Computed values

When the tungsten-vacancy pair (WIn–VIn) in IGZO [P2/m] (Ga and Zn ordered in rows, charge 0, on the In site with 6 O at 2.15 to 2.21 Å and the In site with 6 O at 2.17 to 2.23 Å, atom: In with 6 O at 2.06 to 2.43 Å, 3.3 Å from the defect) is calculated with r²SCAN, the ground-state partial charge on indium from Bader analysis is 1.94 e and the change in In Bader charge relative to the perfect crystal is 0.00 e.